First-principles data

When the C_O–H_i complex in cubic In2O3 (charge 0, spin 1/2, about C1 symmetry, nucleus: In with 5 O at 2.15 to 2.26 Å, 1 C at 2.16 Å and 1 H at 2.41 Å, 2.16 Å from the atom with the most spin) is calculated with HSE06 hybrid DFT (remark: this charge is never the stable one; the isotropic part lacks core polarization), the principal ¹¹⁵In hyperfine coupling constant of smallest magnitude is -63.5 MHz, the intermediate-magnitude principal value of the ¹¹⁵In hyperfine tensor is -99.5 MHz and the largest-magnitude principal component of the indium-115 hyperfine interaction is -102 MHz.